formula; case; theory; remark; result
aqueous cleavage of the Si-H bond of Si(SiH3)(PH2)(OH)-H (a cluster model of silicon with phosphorus) by HF; plus 3 explicit H2O, etchant conc. 1 M, proceeding associatively; ωB97M-V/SMD//B3LYP-D4; this method missed its lab check; "electronic energy of the reactant complex relative to the separated reactants -27.3 kJ/mol; electronic energy of the first transition state relative to the separated reactants (Si-F forms and 2 H transfers) -2.6 kJ/mol; electronic energy of the intermediate relative to the separated reactants (adduct) -10.1 kJ/mol; electronic energy of the second transition state relative to the separated reactants (Si-H breaks and H transfer) 20.6 kJ/mol; electronic energy of the product complex relative to the separated reactants -103.2 kJ/mol"
scission of the Si–Si bond in the Si native oxide model cluster SiH(OSiH3)(SiH3)-SiH3 by aqueous OH⁻; plus 3 explicit H2O, etchant conc. 1 M, proceeding associatively; ωB97M-V/SMD//B3LYP-D4; this method missed its lab check; "electronic energy of the reactant complex relative to the separated reactants -24.5 kJ/mol; electronic energy of the first transition state relative to the separated reactants (Si-O forms and H transfer) -29.5 kJ/mol; electronic energy of the first intermediate relative to the separated reactants (adduct) -70.9 kJ/mol; electronic energy of the second transition state relative to the separated reactants (Si-Si breaks) -52.2 kJ/mol; electronic energy of the second intermediate relative to the separated reactants (with the bond broken and a new group on the center) -69.2 kJ/mol; electronic energy of the third transition state relative to the separated reactants (H transfer) -56.5 kJ/mol"
OH⁻ attack on an Y(OH)F(H2O)-OY(OH)2(H2O) cluster representing Y2O3 with Y–O bond rupture in aqueous medium; hydrolysis in 1 M etchant with 3 extra explicit solvent waters; ωB97M-V/SMD//B3LYP-D4; "this method missed its lab check; includes the metal's uptake of water; the metal may hold too few waters; forms with a further bridge, which can be much lower, were left out"; "electronic energy of the reactant complex relative to the separated reactants -173.2 kJ/mol; electronic energy of the transition state relative to the separated reactants (Y-O breaks) -133.6 kJ/mol; electronic energy of the product complex relative to the separated reactants -136.0 kJ/mol"
aqueous Zr(OH)3-OZr(OH)3 + HF reaction (Zr–O cleavage, ZrO2 cluster model); 3 additional explicit water molecules, 1 M etchant, pathway in which the metal first binds the incoming group; ωB97M-V/SMD//B3LYP-D4; "this method missed its lab check; includes the metal's uptake of water; the metal may hold too few waters; forms with a further bridge, which can be much lower, were left out"; "electronic energy of the reactant complex relative to the separated reactants -149.0 kJ/mol; electronic energy of the first transition state relative to the separated reactants (Zr-F forms) -133.5 kJ/mol; electronic energy of the intermediate relative to the separated reactants (with the bond whole and a new group other than water on the metal) -191.8 kJ/mol; electronic energy of the second transition state relative to the separated reactants (Zr-O breaks) -144.8 kJ/mol; electronic energy of the product complex relative to the separated reactants -157.2 kJ/mol"